First-principles data

Al$_2$Hf$_3$Sr$_3$C$_2$ in P-4m2, #115; GGA-PBE; formation energy from the elements: 0.10 eV per atom